Task: estimate the r²SCAN+D3(BJ) result for a neutral cadmium-site vacancy (site 2 of 2) in Cd2 Mg1 O6 Zn3 (Pm, No. 6) (24-atom cell).
Answer: calculated widest DOS gap near the Fermi level E_F 0.865 eV and calculated highest occupied to lowest unoccupied eigenvalue gap 0.000 eV

Q: What does r²SCAN+rVV10 give for Se substituting for As (site 5 of 5) in In8PAs7 (Pmm2) (1 in 14)?
A: The substitution energy is 0.12 eV.

Q: What does HSE03 give for a Ru1 Ti4(10-10) slab (R-3m, No. 166) (8.9 Å film)?
A: The calculated energy band gap is 0.00 eV.

Task: estimate the r²SCAN+rVV10 result for iron at the tantalum position in Hf2 S4 Se2 Ta1 (P3m1, No. 156) (1 in 4) (remark: doubtful).
Answer: substitution energy 2.16 eV